Simulation summary

| Crystal | Symmetry | Case | Method | Remark | Result |
|---|---|---|---|---|---|
| cubic indium phosphide | F-43m | silicon-oxygen pair (Si$_\text{In}$–O$_\text{P}$), charge 0, atom: O with 1 Si at 1.62 Å and 1 In at 2.25 Å, part of the defect | r2SCAN ΔSCF | such values missed their lab check; one k-point can split like atoms by about 0.3 eV | O 1s XPS chemical shift vs. O on the P site (q = +1) -0.50 eV; initial-state O 1s binding-energy shift with respect to the O_P defect with charge +1 -1.37 eV; final-state contribution to the O 1s core-level shift relative to O on the P site in charge state +1 0.87 eV |
| the reaction N2H4* + Cl* → NH2NH* + HCl* on Ir(111) precovered with 7.8 Cl per nm² | - | 1.03 nm² cell | harmonic transition-state theory on r2SCAN+rVV10//rev-vdW-DF2 | the same calculation in rev-vdW-DF2 missed its lab check on clean surfaces' barriers; the barrier may be too high, as the path starts above the reactants' lowest state; the layer rearranges into a higher form than its reference, and a lower one may exist; the search may have missed a lower arrangement of the layer | log10 of the backward rate constant in site⁻¹ s⁻¹ at 300 °C and unit coverages 10.1 |
| nickel monoaluminide | Pm-3m | kink in a step parallel to the [1-11] direction on the (110) facet, unreconstructed (6 5 -2) surface, kinks 8.3 Å apart, terraces 7.7 Å wide, kink with Δn_Al = −0.5 relative to the stoichiometric crystal and terraces | DFT-PBEsol | not checked against measurements; not converged with the slab's thickness or the k-mesh; negative in at least one functional, perhaps from numerical error or the kinks' interaction; depends on the convention for the step's length, here its perpendicular projection | kink formation energy with chemical potentials halfway between the elemental limits 419 meV |
| gas-phase ion-pair formation e⁻ + P(NHMe)3 → P(NHMe)2⁺ + NHMe⁻ + e⁻ | - | - | CCSD(T)//ωB97X-D3(BJ) | not checked against measurements | thermochemical onset at 0 K 8.39 eV |
| bare Cu2O(111) | - | surface O atom (bonded to 3 Cu, and to Al of the adsorbate; 0.4 Å below the adsorbate-free surface's top heavy atom) beside reacted AlMe2(OiPr) (split into C4H10AlO (on Cu and O) and CH3 (on O)), coverage 0.81 per nm² | r2SCAN+rVV10 | another termination may be more stable; the surface is metastable, as it has a lower form; includes a rearrangement of the slab; other products may be lower | shortest O–Cu bond length 1.86 Å; maximum O–Cu bond length 1.98 Å; d(O–Al_ads) 1.81 Å |
| diamond(111), with one H on each top C atom | - | ordered monolayer of the alkene C6H12 (C-H* + R-CH=CH2 → C-CH2CH2R*, R = butyl), 4.56 molecules per nm², 1 per cell | optB88-vdW on rev-vdW-DF2 geometries | not checked against measurements | reaction energy per molecule relative to the uncoated surface and gas-phase molecules (negative = favorable) -0.77 eV |
| zirconium nitride | Fm-3m | Os solute, chemical potentials bounded by the elemental phases or spontaneous vacancy formation, competing compounds not considered | optB86b-vdW on r2SCAN geometries | not checked against measurements | equilibrium activation energy for diffusion by the interstitial mechanism, relative to its most stable site (Zr-rich limit) 5.76 eV; equilibrium activation energy for diffusion by the interstitial mechanism, relative to its most stable site (N-rich limit) 7.58 eV |
| NiSi | Pnma | free-standing 1.28 nm thick (100) film, 20 atomic layers, both faces Si-terminated and cut 0.87 Å above the next Ni layer, with 5.4 Cl atoms/nm² adsorbed in an ordered layer on the top face | RPBE on rescaled r2SCAN geometries | - | Fermi-level DOS normalized per conductor atom 0.423 states/(eV atom) |
| oxygen interstitial (O_i) in the vicinity of the SiO$_{2}$–4H-SiC(1-100) interface | - | 0.0 Å into the 4H-SiC from interface 2, bonded to 2 Si at charge +1, bonded to 2 Si at charge -2 | DFT-HSE06 | one site in one model; the defect moves or rebonds away from this site | total spin magnetization in charge state -2 0.00 μ_B; nearest-neighbor distance of the O atom, to Si, charge state -2 1.595 Å; IAO charge of the O atom, charge state -2 -0.90 e |
| α-Al$_{2}$O$_{3}$(0001) slab with a fluorinated surface holding 10.2 F per nm² | - | ligand transfer F* + AlH(CH3)2 → H* + AlF(CH3)2, which hands H to a top Al atom (originally bonded to 2 O and 2 F), surface unit cell of 1.37 nm² | transition-state theory on HSE06-D3(BJ)//r2SCAN+rVV10 | r2SCAN+rVV10 missed its lab check on barriers; a higher saddle may lie on the way; a lower path may exist; the products lie above the transition state; the saddle may be that of another motion; the starting site has a lower form | log10 of the rate constant (s⁻¹) from the adsorbed state at 150 °C 8.9; log10 of the rate constant (s⁻¹) from the adsorbed state at 250 °C 9.5; log10 of the rate constant (s⁻¹) from the adsorbed state at 350 °C 9.9 |
| gaseous Co(acac)(CO) | - | name: (acetylacetonato)(carbonyl)cobalt | G0W0@ωB97X-D3(BJ)//ωB97X-D3(BJ) | not checked against measurements | negative of the energy of occupied level 25 relative to vacuum, counted from the highest, degenerate levels grouped 15.9 eV; negative of the energy of occupied level 26 relative to vacuum, counted from the highest, degenerate levels grouped 16.1 eV; negative of the energy of occupied level 27 relative to vacuum, counted from the highest, degenerate levels grouped 16.2 eV; negative of the energy of occupied level 28 relative to vacuum, counted from the highest, degenerate levels grouped 16.4 eV; negative of the energy of occupied level 29 relative to vacuum, counted from the highest, degenerate levels grouped 17.6 eV; negative of the energy of occupied level 30 relative to vacuum, counted from the highest, degenerate levels grouped 19.1 eV |
| interstitial H near the interface of amorphous La2O3 on amorphous HfO2 | - | 0.7 Å into the amorphous La2O3 from interface 1, bonded to 1 O at charge +1, bonded to 1 Hf + 2 La at charge -1 | DFT-r2SCAN | one site in one model; shallow levels aren't counted; its depth differs with its charge | thermodynamically stable charge state with E$_{F}$ at the valence band maximum of amorphous La$_{2}$O$_{3}$ 1 e; charge state of lowest formation energy at the conduction band minimum of amorphous La$_{2}$O$_{3}$ -1 e |
| O vacancy near the interface of monoclinic-phase HfO$_{2}$(001) on an amorphous SiO$_{2}$ layer | - | d = 0.8 Å from interface 2 into m-HfO$_{2}$ | DFT-HSE06 | one site in one model; this method missed its lab check | (0/-1) charge transition level above the VBM of monoclinic HfO$_{2}$ 5.42 eV |
| vacancy-compensated Sn-doped ZnO in the layered hexagonal phase, kept flat, with 4.17% Sn and 4.17% vacancies per cation site | - | stress-free, Zn$_{44}$Sn$_{2}$O$_{48}$ SQS supercell, one configuration | DFT-r2SCAN | not checked against measurements | a lattice parameter 3.424 Å; lattice constant c 4.501 Å |
| beta-silicon nitride | - | hydrogen-magnesium pair (H$_\text{i}$–Mg$_\text{Si}$), total spin moment of 1 μB in the -2 charge state and 0 μB in the -3 charge state | DD-r2SCAN + one-dimensional multiphonon theory with HSE06 coupling | one charge is never the lowest (negative U); it has rearranged away from the named sites; the pair isn't bound at some charges; one vibration describes it poorly; the repulsion is overstated; depends on where the coupling is taken; such values missed their lab check badly, and real capture can be far faster | electron capture cross-section σ$_{n}$ at 300 K via direct multiphonon emission, defect charge q = -2 before capture 3.1e-22 cm² |
| amorphous In-Zn-O with In:Zn = 1:2 | - | In atom (bonded to 5 O; to 6 O without the defect; 2.81 Å from the defect) at an O vacancy (charge +2; the missing O was bonded to 2 In and 2 Zn; nearest metals In at 2.4 Å, Zn at 2.5 Å, Zn at 2.7 Å, In at 2.8 Å and Zn at 2.9 Å) | HSE06 on r2SCAN geometries | such values missed their lab check, which had only other elements; a learned potential made the glass; includes a lasting rearrangement of the glass | quadrupole coupling constant C_Q of ¹¹⁵In 206 MHz |
| c-indium oxide | - | molybdenum-gallium pair (Mo$_\text{In}$–Ga$_\text{In}$), charge +1, spin 1, on the In site with 6 O at a mean 2.18 Å and the In site with 6 O at a mean 2.19 Å, about C1 symmetry, nucleus: Ga with 6 O at 2.00 to 2.24 Å, part of the defect, 3.35 Å from the atom with the most spin | r2SCAN on HSE06 geometries | the isotropic part lacks core polarization; in a test radical the isotropic part was over 25% off the all-electron value | gallium-69 contact hyperfine constant 83.3 MHz; dipolar hyperfine coupling T(⁶⁹Ga) (A∥ = A$_{iso}$ + 2T) 1.32 MHz |
| Ru(C6H6)(tmm) adsorbed on Ru(0001) precovered with 3.1 tmm per nm² | - | 1.59 nm² cell, tmm: trimethylenemethane | optB88-vdW//rev-vdW-DF2 | the same calculation in rev-vdW-DF2 missed its lab check on clean surfaces | adsorption energy (negative values indicate binding) -0.72 eV |
| amorphous Ga2O3 | - | O atom (bonded to 3 Ga at 1.87 to 1.98 Å), defect-free, quenched sample 6 | LAK on r2SCAN geometries | such values missed their lab check; a learned potential made the glass | ¹⁷O quadrupolar coupling constant C_Q -2.60 MHz |
| intermediate in the aqueous cleavage of the B-O bond of B(OH)2-OSi(OH)3 (a cluster model of borosilicate glass) by OH⁻ | - | 1 further explicit water, etchant at 1 mol/L, associative path; at this point: adduct | ωB97M-V/SMD//B3LYP-D4 | - | B-O Wiberg bond order (bond to the leaving group) 0.74; IAO-derived charge of the boron center 0.89 e; IAO-derived partial atomic charge on the O being displaced -0.94 e |
| freestanding ZrO$_{2}$ membrane with (100) faces and 6 cation layers, derived from the polar oIII polymorph (Pca2_1) | - | c-axis polarization, clean 1×2 cell, 1 substitutional Be on Zr and 1 O vacancy per 51 Å² cell, dopants at mid-thickness | one-shot HSE06 on r2SCAN+rVV10 orbitals and geometries | not checked against measurements; the doped film is only metastable; the k-mesh can miss a band edge | ionization energy (IE) on the side with the higher vacuum energy 8.35 eV; ionization potential (IP) at the face with the lower vacuum level 8.13 eV; electron affinity E$_{ea}$ of the termination with the higher vacuum energy 3.33 eV; electron affinity (EA) on the lower-vacuum-level side 3.12 eV; computed electronic band gap (counting any surface states) 5.02 eV |
| ordered Hf$_{0.5}$Zr$_{0.5}$O$_{2}$ | Pc | strontium-nitrogen pair (Sr$_\text{Hf}$–N$_\text{O}$), polar orthorhombic phase, Hf and Zr in alternate (001) planes, charge 0, spin 1/2, on the O site with 2 Hf and 1 Zr at a mean 2.11 Å, about C1 symmetry, nucleus: O with 2 Zr at 2.06 to 2.18 Å and 1 Hf at 2.13 Å, 2.68 Å from the atom with the most spin | DFT-HSE06 | - | a$_{iso}$(¹⁷O) -10.8 MHz; ¹⁷O anisotropic HFCC A$_{aniso}$ (A∥ = A$_{iso}$ + 2A_aniso) -4.81 MHz; oxygen-17 quadrupole coupling constant (QCC) 2.32 MHz; η$_{Q}$ 0.33; integrated spin magnetization in the atom's Voronoi volume 0.027 electrons; PAW-sphere s spin population of the atom 0.001 electrons |
| palladium silicide | P-62m | structure type Fe$_{2}$P, tensile axis ∥ [2-1-10], other σ$_{ij}$ = 0 | DFT-PBEsol | not checked against measurements | nominal tensile strain at the stress maximum 12.5 % |
| dangling bond of N3≡Si• type near the Si$_{3}$N$_{4}$ interface with both polar faces of Al$_{0.25}$Ga$_{0.75}$N | - | 1.0 Å into the amorphous Si3N4 from interface 2, the N face, (000-1), of Al0.25Ga0.75N against Si3N4, total charge 0, reaction: Si-H + NH3 → Si-NH2 + H2 | DFT-r2SCAN | one path at one site in one model; not checked against measurements | IS energy vs. isolated neutral passivated site + NH$_{3}$(g) 0.26 eV; ΔE$_{TS}$ relative to a lone neutral passivated DB and NH$_{3}$ gas 2.25 eV; energy of the reaction end point, taking the isolated charge-neutral passivated site plus NH$_{3}$(g) as zero 1.03 eV |